First-principles data

We ran r²SCAN+rVV10 on B3N2As (P-6m2) (remark: doubtful: the gap is so narrow that the bands may be inverted) and found that its orientationally averaged effective hole mass (harmonic average) is 0.075 m_0.
We ran PBE on Cu2BiSbS4 (P21/m) (-2.4% uniaxial strain along [010]) and found that its orientationally averaged effective hole mass (harmonic average) is 1.048 m_0, its E_strained − E_unstrained is 3.023 meV atom⁻¹ and its tension-positive uniaxial stress is -1.768 GPa.
When Ga2Al2BP5 (R3m) (-4.5% uniaxial strain along [11-20], other dimensions held) is calculated with r²SCAN, the orientationally averaged effective hole mass (harmonic average) is 0.303 m_0.
When Ruddlesden-Popper strontium orthotitanate (I4/mmm) (under an applied pressure of 2 GPa) is calculated with r²SCAN, the orientationally averaged effective hole mass (harmonic average) is 1.487 m_0.